Sr2Zn2InGa5 intermetallic (space group C2, #5)
functional: GGA-PBEsol
bulk modulus B0: 55 GPa

La2NiCu intermetallic (space group P4/mmm, #123)
functional: vdW-DF2
remark: doubtful: it includes the strain energy of another functional's geometry
formation energy per atom: -0.20 eV per atom

Au2Co2TeO6 (space group C2/m, #12), under biaxial strain of +4.5% in the (010) plane
functional: r2SCAN meta-GGA
distance from tellurium to the furthest atom in its first coordination sphere: 1.993 Å
strain perpendicular to the (010) plane: -2.864 %

BaPb2Te3 (barium lead telluride) (space group P-3m1, #164)
functional: GW (G0W0 from HSE06)
calculated energy band gap: 1.97 eV

Sc3Zr3VBi2 (space group P-62m)
functional: SOGGA
formation energy per atom: -0.28 eV per atom

TiAs2O6F2 (space group P-3m1, #164)
functional: GW (G0W0 from r2SCAN)
calculated direct band gap: 4.814 eV

SnMg2F6 (space group P-62m)
functional: SCAN
calculated energy band gap: 4.43 eV

La2Fe2CoPtB4 (space group C222, #21)
functional: HSE06 hybrid DFT
DOS within ~0.2 eV of EF: 0.271 states/eV per atom

Al4Nb3C6 (aluminum niobium carbide) (space group R-3m, #166)
functional: SevenNet-l3i5 (machine-learned potential)
lowest zone-centre optic mode frequency (negative when imaginary): 84.67 cm⁻¹

Ni7Ag (space group Fm-3m)
functional: PET-OMat-S (machine-learned potential)
lowest zone-centre optic mode frequency (negative when imaginary): 107.8 cm⁻¹

Cd2TaN3 (space group C2/m)
functional: DFT-LDA
calculated direct band gap: 1.073 eV

LaCo2Ge2 (space group I4/mmm)
functional: MS0
DOS within ~0.4 eV of EF: 0.494 states/eV per atom